DFT results

compound; symmetry; functional; result
Rh2UGe2; I4/mmm; r²SCAN; "plasma frequency 2.82 eV; rms Fermi velocity 2.70 ×10⁵ m/s; resistivity times mean free path 18.8 ×10⁻¹⁶ Ω m²; lowest plasma frequency 2.61 eV; highest plasma frequency 3.18 eV; resistivity times mean free path along best axis 16.5 ×10⁻¹⁶ Ω m²"
HgMgF6; R-3; r²SCAN; "electron density of states mass 13 m_e; effective density of conduction states at 300 K 1.2e+21 per cm³; distance to the next conduction band of its spin 0.01 eV; distance to the conduction bottom of the other spin 4.46 eV; hole mass 16 m_e; hole density of states mass 14 m_e"
K3Na3SrI8; R-3m; r2SCAN+rVV10; "electrons per atom (filled shells, K 3p) 6.0; band centre from the valence band top (filled shells, K 3p) -12.44 eV; electrons per atom (filled shells, I 5p) 5.7; band centre from the valence band top (filled shells, I 5p) -0.82 eV"
UCs3S4; P2/c; r2SCAN+rVV10; net moment 0.00 μB per atom
CrTlP2Se7; C2; r2SCAN+rVV10 shifted to the HSE06 gap; "refractive index at 589 nm (along c) 3.02; refractive index at 589 nm (along b) 3.20; refractive index at 589 nm (perpendicular to the bc plane) 3.37"
Sc3PdAu2; P4/mmm; r²SCAN; "nearest neighbours (Sc–Pd) 2.87 Å; nearest neighbours (Sc–Au) 2.91 Å"
Ni3PdCu; C2/m; r²SCAN; "plasma frequency 5.17 eV; rms Fermi velocity 3.58 ×10⁵ m/s; resistivity times mean free path 9.85 ×10⁻¹⁶ Ω m²; lowest plasma frequency 4.91 eV; highest plasma frequency 5.62 eV; resistivity times mean free path along best axis 7.95 ×10⁻¹⁶ Ω m²"
Y2BaS3; P-3m1; r²SCAN; "elastic constant (C11) 130 GPa; elastic constant (C12) 37.8 GPa; elastic constant (C13) 57.9 GPa; elastic constant (C33) 124 GPa; elastic constant (C44) 62.8 GPa; elastic constant (C14) 23.8 GPa"
La10Se19; P4_2/n; r2SCAN+rVV10; bulk modulus 70 GPa
CuBa2F7; C2/c; r2SCAN shifted to the HSE06 gap; "onset of direct absorption at 1 per μm 2.95 eV; calculated onset above band gap 0.02 eV; onset of direct absorption at 10 per μm 3.68 eV; direct absorption at 589 nm 0.00 per μm; efficiency of an ideal solar cell 0.5 μm thick by direct absorption 3.1 %"
Sn12Ca3Sr; P4/mmm; r²SCAN; mean interband ε2 from 800 to 2500 nm 92
Cr5FrSe8; C2/m; HSE06; calculated band gap 0.89 eV
Pt3PdSb8; R-3; r²SCAN; "elastic constant (C11) 187 GPa; elastic constant (C12) 64.9 GPa; elastic constant (C13) 80.7 GPa; elastic constant (C33) 174 GPa; elastic constant (C44) 72.2 GPa; elastic constant (C14) 17.3 GPa"
IrSc4Sb; P2_1/m; r²SCAN; "resistivity times mean free path along worst axis 43.2 ×10⁻¹⁶ Ω m²; spin polarisation of current 21 %"
Ga6PuPa; P-6m2; r²SCAN; states at the Fermi level 0.56 per eV per atom
In11Ni6La5; Cmmm; r²SCAN; bulk modulus 80 GPa
C11H8Cl3HgN3O; P-1; r2SCAN+rVV10; "nearest neighbours (N–H) 1.02 Å; nearest neighbours (C–H) 1.08 Å; nearest neighbours (C–O) 1.23 Å; nearest neighbours (C–N) 1.33 Å; nearest neighbours (C–C) 1.38 Å; nearest neighbours (C–Cl) 1.74 Å"
Mg2Fr2Te3; C2/m; r2SCAN+rVV10; volume 41.0 Å³ per atom
cobalt hydroxybromide (Co2(OH)3Br); C2/m; r2SCAN+U; "bulk over shear modulus 2.42; longitudinal sound speed 4.90 km/s; transverse sound speed 2.53 km/s; mean sound speed 2.83 km/s; Debye temperature 373 K; minimum lattice thermal conductivity 1.1 W/(m K)"
ZnK2Cs2Sb2; R-3m; r2SCAN+rVV10; mean electron mass 0.29 electron masses
IrSe2F; R3m; r2SCAN+rVV10; "hole mass (in the ab plane) 1.4 m_e; hole mass (along c) 2.9 m_e"
AlBaSbS4; P2_1/m; r2SCAN+rVV10; "elastic constant (C44) 11.4 GPa; elastic constant (C55) 19.7 GPa; elastic constant (C66) 9.2 GPa; elastic constant (C15) -4.9 GPa; elastic constant (C25) 3.4 GPa; elastic constant (C35) 13.1 GPa"
TiAl2I6Br2; C2/m; HSE06; calculated band gap 2.99 eV
Y4CO2N; I4/mmm; r²SCAN; mean interband ε2 from 800 to 2500 nm 4.1
TlCu6O8Br; Fm-3m; r²SCAN; "plasma frequency 1.33 eV; rms Fermi velocity 2.38 ×10⁵ m/s; resistivity times mean free path 68.9 ×10⁻¹⁶ Ω m²; spin polarisation of current 91 %"
Ti2HfCeO8; I-4; r²SCAN; "hole mass (in the ab plane) 2.0 m_e; hole mass (along c) 1.7 m_e"
Tl2GeTe3; Pnma; r2SCAN+rVV10; "calculated least direct gap 0.65 eV; calculated band gap with spin-orbit coupling 0.43 eV"
SnCeLiBr6; P-31c; r2SCAN+U shifted to the HSE06 gap; "onset of direct absorption at 1 per μm 4.30 eV; calculated onset above band gap 0.76 eV; onset of direct absorption at 10 per μm 4.98 eV; direct absorption at 589 nm 0.00 per μm; efficiency of an ideal solar cell 0.5 μm thick by direct absorption 0.0 %"
GaIrNi; C2/m; r²SCAN; "mean Bader charge (Ni) 0.13 e; mean Bader charge (Ir) -0.84 e; mean Bader charge (Ga) 0.71 e"
SrCa5Pd6; Immm; r²SCAN; calculated band gap 0.00 eV
HfVRhAl; F-43m; r²SCAN; "Curie temperature 699 K; mean field temperature 908 K; Curie Weiss temperature 908 K; magnon bandwidth 259 meV; spin wave stiffness 499 meV Å²; exchange stiffness 9.5 pJ/m"
Pb3Zn3PoO14P2; P321; r²SCAN; "electrons per atom (filled shells, Pb 6s) 1.9; band centre from the valence band top (filled shells, Pb 6s) -4.94 eV; electrons per atom (filled shells, Pb 6p) 0.8; band centre from the valence band top (filled shells, Pb 6p) -2.81 eV; electrons per atom (filled shells, Zn 3d) 9.9; band centre from the valence band top (filled shells, Zn 3d) -3.94 eV"